DFT results

| formula | system | functional | remark | initial-state Si 2p binding-energy shift caused by the defect (one atom 4.3 Å from the defect's centre) [eV] |
|---|---|---|---|---|
| SiO2-on-Si(001) system compressed by 1.5% along both in-plane axes | Si vacancy (charge -1; spin moment 1 μB; 7.7 Å into the Si from the interface; nearest its centre are Si at 1.2 Å, Si at 2.1 Å and Si at 2.1 Å) in a stack | PBEsol on HSE06 geometries | atoms' shifts narrowly missed their lab check; one small model of the interface | -0.28 |